Calculated properties

Formula & Space group & System & Theory & Remark & Surface energy [J/m2] \\
\hline
spinel MnCr2S4 & Fd-3m & (100) surface & r2SCAN meta-GGA & may be polar & 0.86 \\
hexagonal Ba$_3$CaGa$_3$ (0001) surface & P6$_3$/mmc, hexagonal & - & r2SCAN meta-GGA & - & 0.53 \\
ZrFe4Al & F-43m & (111) surface & r2SCAN meta-GGA & - & 2.11 \\
orthorhombic Tb$_3$GaO$_6$ (110) surface & Cmc2$_1$, orthorhombic & - & r2SCAN meta-GGA & - & 1.14 \\
tetragonal Ga$_4$SnSb$_2$Se (102) surface & I-42m, tetragonal & - & r²SCAN+rVV10 & - & 0.67 \\
kappa-Hf$_9$Mo$_4$Co (10-12) surface & - & spin polarization neglected & r2SCAN meta-GGA & - & 2.30 \\
orthorhombic Ge$_2$SiS$_6$ (100) surface & Ibam, orthorhombic & - & r2SCAN meta-GGA & - & 0.32 \\
Cu2InS3 & Cc & (101) surface & r²SCAN+rVV10 & - & 0.71 \\
orthorhombic Ca$_2$BiF (130) surface & Cmcm, orthorhombic & - & r2SCAN meta-GGA & - & 0.44 \\
cubic Zr$_4$Os$_2$N (331) surface & Fd-3m, cubic & - & r2SCAN meta-GGA & - & 2.32 \\
orthorhombic SrCd$_2$O$_3$ (103) surface & Immm, orthorhombic & - & r2SCAN meta-GGA & - & 0.66 \\
orthorhombic Ca$_3$IrSi$_3$ (041) surface & Cmcm, orthorhombic & - & r2SCAN meta-GGA & - & 0.97 \\
tetragonal AgCuIn$_{10}$S$_{16}$ (001) surface & P-4m2, tetragonal & - & r2SCAN meta-GGA & - & 0.35 \\
monoclinic PS$_2$ (11-1) surface & P2$_1$, monoclinic & - & r²SCAN+rVV10 & - & 0.18 \\
Ba3Ca4 & I4/mmm & (110) surface & r2SCAN meta-GGA & - & 0.41 \\
monoclinic Cu$_6$Sn$_5$ (11-2) surface & - & - & r2SCAN meta-GGA & - & 0.92 \\